Calculations on Bi2Cr3 in R-3m, no. 166 with HSE yield a density of states within about 0.2 eV of the Fermi level of 0.535 states/eV per atom.